{"formula": "a-InGaZnO4 cooled at a rate of 3 × 10¹² K/s", "case": "Ga atom (with a share of the trapped electrons; neighbours O at 1.82, 1.91 and 1.92 Å; nearest metal Zn at 2.34 Å; 4.51 Å from the defect) at interstitial H (charge -1; as a hydroxyl; nearest metals Ga at 2.4 Å, Zn at 2.5 Å, Ga at 2.5 Å, Zn at 2.7 Å and Zn at 2.8 Å)", "xc": "r2SCAN ΔSCF", "remark": "not checked against measurements; a learned potential made the glass; it may ionize in a larger cell; metals trap two of the electrons, and in HSE06 such forms are almost never as stable as charge +1; includes a lasting rearrangement of the glass; without the cell's charged background, about 0.2 eV higher per unit of positive charge", "Ga 2p core-level binding energy shift relative to the Ga average in the defect-free film [eV]": -1.09}